Calculated properties

Q: What does r2SCAN meta-GGA give for HfRuRhGa in F-43m?
A: The interband part of Im ε(ω) at a photon energy of 0.5 eV is 31, the interband part of Im ε(ω) at a photon energy of 0.75 eV is 28, the interband part of Im ε(ω) at a photon energy of 1 eV is 29, the interband part of Im ε(ω) at a photon energy of 1.25 eV is 26, the interband part of Im ε(ω) at a photon energy of 1.5 eV is 25 and the interband part of Im ε(ω) at a photon energy of 2 eV is 22.

Task: estimate the r2SCAN meta-GGA result for Sc4Co3Ga16 in P4/mmm.
Answer: interband part of Im ε(ω) at a photon energy of 0.5 eV 32, interband part of Im ε(ω) at a photon energy of 0.75 eV 36, interband part of Im ε(ω) at a photon energy of 1 eV 44, interband part of Im ε(ω) at a photon energy of 1.25 eV 36, interband part of Im ε(ω) at a photon energy of 1.5 eV 36 and interband part of Im ε(ω) at a photon energy of 2 eV 29

Task: estimate the r²SCAN+rVV10 result for CoN$_{2}$Se$_{2}$ in C2/m, No. 12.
Answer: interband part of Im ε(ω) at a photon energy of 3 eV 7.1 and interband part of Im ε(ω) at a photon energy of 5 eV 2.6

Q: What does r2SCAN meta-GGA give for Al$_{3}$CoHf in Pnma, No. 62?
A: The interband part of Im ε(ω) at a photon energy of 3 eV is 18 and the interband part of Im ε(ω) at a photon energy of 5 eV is 12.

Q: What does r2SCAN meta-GGA give for GaIn$_{4}$Ag in I4/mcm, No. 140?
A: The interband part of Im ε(ω) at a photon energy of 0.5 eV is 150, the interband part of Im ε(ω) at a photon energy of 0.75 eV is 103, the interband part of Im ε(ω) at a photon energy of 1 eV is 89, the interband part of Im ε(ω) at a photon energy of 1.25 eV is 71, the interband part of Im ε(ω) at a photon energy of 1.5 eV is 47 and the interband part of Im ε(ω) at a photon energy of 2 eV is 22.

Q: What does r2SCAN meta-GGA give for MgSrSi$_{2}$ in Pnma, No. 62?
A: The interband part of Im ε(ω) at a photon energy of 0.5 eV is 14, the interband part of Im ε(ω) at a photon energy of 0.75 eV is 16, the interband part of Im ε(ω) at a photon energy of 1 eV is 17, the interband part of Im ε(ω) at a photon energy of 1.25 eV is 15, the interband part of Im ε(ω) at a photon energy of 1.5 eV is 13 and the interband part of Im ε(ω) at a photon energy of 2 eV is 13.

Task: estimate the r2SCAN meta-GGA result for ZrCuZn in P63/mmc.
Answer: interband part of Im ε(ω) at a photon energy of 0.5 eV 43, interband part of Im ε(ω) at a photon energy of 0.75 eV 35, interband part of Im ε(ω) at a photon energy of 1 eV 34, interband part of Im ε(ω) at a photon energy of 1.25 eV 35, interband part of Im ε(ω) at a photon energy of 1.5 eV 35 and interband part of Im ε(ω) at a photon energy of 2 eV 34

Q: What does r2SCAN meta-GGA give for Mg2Pt2Sn in Immm?
A: The interband part of Im ε(ω) at a photon energy of 3 eV is 9.9 and the interband part of Im ε(ω) at a photon energy of 5 eV is 6.8.

Q: What does r²SCAN+rVV10 give for IrBaSb$_{2}$ in R$\bar{3}$m, No. 166?
A: The interband part of Im ε(ω) at a photon energy of 3 eV is 10 and the interband part of Im ε(ω) at a photon energy of 5 eV is 11.

Q: What does r2SCAN meta-GGA give for Sn$_{3}$Zn$_{6}$Sr$_{2}$ in P$\bar{6}$2m, No. 189?
A: The interband part of Im ε(ω) at a photon energy of 3 eV is 21 and the interband part of Im ε(ω) at a photon energy of 5 eV is 4.9.

Task: estimate the r2SCAN meta-GGA result for NiMgB$_{4}$ in Cmmm, No. 65.
Answer: interband part of Im ε(ω) at a photon energy of 3 eV 11 and interband part of Im ε(ω) at a photon energy of 5 eV 6.9

Task: estimate the r2SCAN meta-GGA result for MgZnAl2 in I4/mmm.
Answer: interband part of Im ε(ω) at a photon energy of 3 eV 7.1 and interband part of Im ε(ω) at a photon energy of 5 eV 1.2

Task: estimate the r2SCAN meta-GGA result for AlCu$_{5}$Y$_{6}$ in Cmmm, No. 65.
Answer: interband part of Im ε(ω) at a photon energy of 0.5 eV 73, interband part of Im ε(ω) at a photon energy of 0.75 eV 51, interband part of Im ε(ω) at a photon energy of 1 eV 32, interband part of Im ε(ω) at a photon energy of 1.25 eV 17, interband part of Im ε(ω) at a photon energy of 1.5 eV 12 and interband part of Im ε(ω) at a photon energy of 2 eV 9.9

Q: What does r2SCAN meta-GGA give for IrV$_{2}$Ti$_{2}$ in I4/mmm, No. 139?
A: The interband part of Im ε(ω) at a photon energy of 3 eV is 19 and the interband part of Im ε(ω) at a photon energy of 5 eV is 11.

Q: What does r²SCAN+rVV10 give for BiSb$_{2}$Te$_{4}$ in R$\bar{3}$m, No. 166?
A: The interband part of Im ε(ω) at a photon energy of 0.5 eV is 79, the interband part of Im ε(ω) at a photon energy of 0.75 eV is 24, the interband part of Im ε(ω) at a photon energy of 1 eV is 13, the interband part of Im ε(ω) at a photon energy of 1.25 eV is 35, the interband part of Im ε(ω) at a photon energy of 1.5 eV is 63 and the interband part of Im ε(ω) at a photon energy of 2 eV is 40.

Q: What does r²SCAN+rVV10 give for Y4TeS2 in R-3m?
A: The interband part of Im ε(ω) at a photon energy of 3 eV is 5.4 and the interband part of Im ε(ω) at a photon energy of 5 eV is 6.1.

Q: What does r2SCAN meta-GGA give for Rh$_{4}$Ni$_{2}$Sc$_{2}$C in I4/mmm, No. 139?
A: The interband part of Im ε(ω) at a photon energy of 3 eV is 16 and the interband part of Im ε(ω) at a photon energy of 5 eV is 10.

Task: estimate the r²SCAN+rVV10 result for Ba2Pd2Ga in R-3m.
Answer: interband part of Im ε(ω) at a photon energy of 3 eV 7.0 and interband part of Im ε(ω) at a photon energy of 5 eV 3.6

Task: estimate the r2SCAN meta-GGA result for Al$_{2}$ZnBa$_{2}$ in Immm, No. 71.
Answer: interband part of Im ε(ω) at a photon energy of 0.5 eV 32, interband part of Im ε(ω) at a photon energy of 0.75 eV 17, interband part of Im ε(ω) at a photon energy of 1 eV 15, interband part of Im ε(ω) at a photon energy of 1.25 eV 13, interband part of Im ε(ω) at a photon energy of 1.5 eV 15 and interband part of Im ε(ω) at a photon energy of 2 eV 13

Task: estimate the r2SCAN meta-GGA result for SnPd$_{6}$Zr in P4/mmm, No. 123.
Answer: interband part of Im ε(ω) at a photon energy of 0.5 eV 8.8, interband part of Im ε(ω) at a photon energy of 0.75 eV 18, interband part of Im ε(ω) at a photon energy of 1 eV 40, interband part of Im ε(ω) at a photon energy of 1.25 eV 42, interband part of Im ε(ω) at a photon energy of 1.5 eV 38 and interband part of Im ε(ω) at a photon energy of 2 eV 30

Q: What does r²SCAN+rVV10 give for BiAu$_{3}$Ba in C2/m, No. 12?
A: The interband part of Im ε(ω) at a photon energy of 0.5 eV is 47, the interband part of Im ε(ω) at a photon energy of 0.75 eV is 37, the interband part of Im ε(ω) at a photon energy of 1 eV is 27, the interband part of Im ε(ω) at a photon energy of 1.25 eV is 23, the interband part of Im ε(ω) at a photon energy of 1.5 eV is 20 and the interband part of Im ε(ω) at a photon energy of 2 eV is 15.

Q: What does r2SCAN meta-GGA give for ordered In$_{0.3}$Ga$_{0.7}$ in C2/m, No. 12?
A: The interband part of Im ε(ω) at a photon energy of 3 eV is 5.9 and the interband part of Im ε(ω) at a photon energy of 5 eV is 1.8.

Q: What does r²SCAN+rVV10 give for Ga$_{3}$AsTe$_{3}$ in Cm, No. 8?
A: The interband part of Im ε(ω) at a photon energy of 3 eV is 9.5 and the interband part of Im ε(ω) at a photon energy of 5 eV is 12.

Q: What does r2SCAN meta-GGA give for Sn$_{6}$Nb$_{6}$Y in Immm, No. 71?
A: The interband part of Im ε(ω) at a photon energy of 0.5 eV is 59, the interband part of Im ε(ω) at a photon energy of 0.75 eV is 51, the interband part of Im ε(ω) at a photon energy of 1 eV is 43, the interband part of Im ε(ω) at a photon energy of 1.25 eV is 32, the interband part of Im ε(ω) at a photon energy of 1.5 eV is 27 and the interband part of Im ε(ω) at a photon energy of 2 eV is 19.